Within PBE0-D3(BJ), the gas-phase reaction Zr(iBu)Cl3 → ZrCl3 + iBu is found to have a d(Zr-C) to the leaving ligand in the reactant of 2.160 angstrom, an overall Wiberg-Mayer bond order between the leaving ligand and the rest of the complex of 0.90, a reciprocal of the compliance constant of the bond that breaks of 216 N/m, a sum of Bader atomic charges over the leaving ligand in the reactant of -0.40 e and a De to unrelaxed fragments of 334 kJ/mol.
Within PBE0-D3(BJ), the gas-phase reaction Zr(iBu)4 → Zr(iBu)3 + iBu is found to have a d(Zr-C) to the leaving ligand in the reactant of 2.228 angstrom, an overall Wiberg-Mayer bond order between the leaving ligand and the rest of the complex of 0.85, a reciprocal of the compliance constant of the bond that breaks of 168 N/m, a sum of Bader atomic charges over the leaving ligand in the reactant of -0.55 e and a De to unrelaxed fragments of 352 kJ/mol.